{"compound": "negatively charged NV center with a side-site silicon atom in diamond strained by (−1%, −1%, 0%) with carbon-13 at 0.56% and silicon-29 at 10% abundance", "method": "PBE (216 sites) and PyCCE", "Fermi contact hyperfine coupling a of ¹³C at C1 [MHz]": 140, "mean number of nuclear memory spins per centre": 0.268, "Ramsey decay time [µs]": 3.21, "Hahn-echo coherence time T2 [ms]": 1.70}